Simulation summary

According to DFT (PBEsol), the (10-11) surface of PtTe (R-3m) (13.5 Å film) has a surface energy of 0.91 J/m².
According to DFT (LDA), a (001) slab of ε-FeSi-type nickel monosilicide (8.9 Å slab) has a surface energy of 1.16 J/m².
At the PET-OMAD-S (machine-learned potential) level, a (110) slab of tetragonal intermetallic ScHfRu₂ (P4/mmm, tetragonal) (6.8 Å slab) shows a surface energy of 2.31 J/m².
At the PBE+D3(BJ) level, the (11-20) surface of GaAlSb2 (R3m) (6.5 Å film) (remark: doubtful: it includes the strain energy of another functional's geometry) shows a surface energy of 0.73 J/m².
According to PBE+D3(BJ), a (112̄0) slab of rhombohedral NaBiS₂ (sodium bismuth disulfide) (R3̄m, rhombohedral) (16.3 Å slab) (remark: doubtful: it includes the strain energy of another functional's geometry) has a surface energy of 0.83 J/m².
According to DFT (LDA), a (112̄0) slab of hexagonal TaP (tantalum monophosphide) (P6̄m2, hexagonal) (9.9 Å slab) (remark: doubtful: it includes the strain energy of another functional's geometry) has a surface energy of 2.94 J/m².
At the DFT (LDA) level, a (001) slab of rutile magnesium difluoride (7.7 Å slab) shows a surface energy of 1.37 J/m².
According to DFT (PBE), a (101̄1) slab of trigonal intermetallic PtNi₂ (P3̄m1, trigonal) (4.3 Å slab) (remark: doubtful: it includes the strain energy of another functional's geometry) has a surface energy of 2.41 J/m².
At the DFT (PBE) level, the (010) surface of Nb2WCN2 (Amm2) (5.9 Å film) (remark: doubtful: it includes the strain energy of another functional's geometry) shows a surface energy of 2.85 J/m².
According to DFT (r2SCAN), a (112̄0) slab of trigonal BaCd₂CTe (P3m1, trigonal) (4.4 Å slab) (remark: doubtful: it includes the strain energy of another functional's geometry) has a surface energy of 0.43 J/m².
At the DFT (PBE) level, a (100) slab of tetragonal intermetallic BaAl₄ (I4/mmm, tetragonal) (6.8 Å slab) (remark: doubtful: it includes the strain energy of another functional's geometry) shows a surface energy of 0.81 J/m².
At the DFT (r2SCAN) level, a (112̄0) slab of trigonal Al₃NPAs (P3m1, trigonal) (5.5 Å slab) shows a surface energy of 0.66 J/m².
At the MACE-MPA-0 (machine-learned potential) level, a (100) slab of orthorhombic GeZrO₄ (Cmmm, orthorhombic) (13.2 Å slab) shows a surface energy of 0.66 J/m².
According to PET-OMat-S+D3(BJ) (machine-learned potential), a (100) slab of monoclinic YSc₄N₅ (yttrium scandium nitride) (C2/m, monoclinic) (4.6 Å slab) has a surface energy of 3.47 J/m².
At the DFT (PBE) level, a (010) slab of orthorhombic intermetallic TaWMo (Fmm2, orthorhombic) (11.3 Å slab) (remark: doubtful: it includes the strain energy of another functional's geometry) shows a surface energy of 2.84 J/m².
According to RPBE, a (112̄0) slab of rhombohedral In₂PSb (R3m, rhombohedral) (8.9 Å slab) (remark: doubtful: it includes the strain energy of another functional's geometry) has a surface energy of 0.27 J/m².